Formula  Space group  Case  Functional  Result
Mo24GaSi7  Im-3  -  DFT (r2SCAN)  ΔE_f -0.31 eV/atom
wurtzite-stannite Ag2HgSnSe4  -  -  derived from HSE06, and from the study of doping limits (r2SCAN+rVV10, against HSE06's band edges)  energy difference between the n-type and p-type doping limits 0.49 eV
La16FeO16Se3S8  Cm  -  DFT (r2SCAN)  V/N 20.7 Å³/atom
Cu16Al32F  Fmmm  without spin polarization  DFT (r2SCAN)  V/N 14.4 Å³/atom
ZrZnAl2(212) surface  P4/mmm  -  DFT (r2SCAN)  work function φ 4.15 eV
V8N(021) surface  C2/m  -  DFT (r2SCAN)  work function φ 3.84 eV
NaSr2Pd  C2/m  (20-1) surface  DFT (r2SCAN)  work function φ 2.56 eV
LaPdIn2(010) surface  Cmcm  -  DFT (r2SCAN)  E_surf 0.84 J m⁻²
KBa3Ga5Se10Cl2  P1  -  r2SCAN+rVV10  V/N 27.6 Å³/atom
monoclinic aluminum orthoniobate(001) surface  C2/m  -  DFT (r2SCAN)  NH3 adsorption energy (ΔE_ads) at a cationic metal or metalloid center -1.04 eV
Cs2NbSeBr5  I4mm  -  HSE06+D3  magnetic moment 0.00 Bohr magnetons per atom
Cd2ZnO3  Cmc21  -  hybrid DFT (HSE06)  theoretical direct band gap 1.42 eV; theoretical SOC-corrected band gap 1.40 eV; density ρ 6.38 g/cc; energy relative to the most stable decomposition products 14 meV per atom